Simulation summary

At the HSE06 hybrid DFT level, a Ga atom (bonded to 1 O at 2.04 Å and 3 As at 2.42 to 2.49 Å; 2.4 Å from the defect's centre; 1.1 Å into the GaAs from the interface) at an As dangling bond (backed by three Ga) (charge -1; 0.7 Å into the GaAs from the interface) in a stack of HfO2-covered GaAs(110) (remark: one small model of the interface) shows a ground-state IAO charge of Ga of 0.26 e.

At the HSE06 hybrid DFT level, a Ga atom (bonded to 1 H at 1.92 Å and 4 N at 1.96 to 2.02 Å; bonded to the added H; 5.8 Å into the Al0.25Ga0.75N from the interface at the metal face (0001) of Al0.25Ga0.75N) at interstitial H (charge -1; 5.1 Å into the Al0.25Ga0.75N from the interface at the metal face (0001) of Al0.25Ga0.75N) in a stack of Si3N4 on polar-face Al0.25Ga0.75N (remark: one small model of the interface) shows a ground-state IAO charge of Ga of 0.83 e.

At the HSE06 hybrid DFT level, a Ga atom (bonded to 1 F at 1.83 Å and 3 N at 1.92 to 1.93 Å; bonded to the added F; 1.1 Å into the Al0.25Ga0.75N from the interface at the Ga face (0001) of Al0.25Ga0.75N) at a Ga dangling bond (backed by three N) with added F (charge 0; 0.2 Å into the Al0.25Ga0.75N from the interface at the Ga face (0001) of Al0.25Ga0.75N) in a stack of Al2O3 on Al0.25Ga0.75N(0001) (remark: one small model of the interface; the glass has partly ordered) shows a ground-state IAO charge of Ga of 0.98 e.

At the HSE06 hybrid DFT level, a Ga atom (bonded to 4 N at 1.93 to 2.01 Å; 2.0 Å from the defect's centre; 1.5 Å into the GaN from the interface at the N face (000-1) of GaN) at an N dangling bond (backed by three Ga) (charge +1; 0.9 Å into the GaN from the interface at the N face (000-1) of GaN) in a stack of HfO2 on GaN(0001) (remark: one small model of the interface; the defect has rebonded away from its first site) shows a ground-state IAO charge of Ga of 0.83 e.